{"formula": "Tm3Au3Sb4", "sg": "I-43d", "xc": "HSE06", "remark": "4f moments left out", "magnetic moment [μB/atom]": 0.0}
{"formula": "Al2CTe", "sg": "I-42d", "xc": "HSE06", "formation energy [eV/atom]": -0.2}